| Crystal | System | Functional | Length of the Cl–Al bond formed in the reaction, in the product geometry [Å] |
|---|---|---|---|
| α-AlF3(01-12) with one added AlF3 unit | ligand transfer F* + AlCl(CH3)2 → Cl* + AlF(CH3)2, which hands Cl to the added Al atom (originally bonded to 5 F; already with 2 Cl in place of as many F), 1.92 nm² cell | r²SCAN+rVV10 | 2.39 |